First-principles data

Q: What does r2SCAN give for LaCuSe3 (R-3c)?
A: The enthalpy of formation is -1.16 eV atom⁻¹.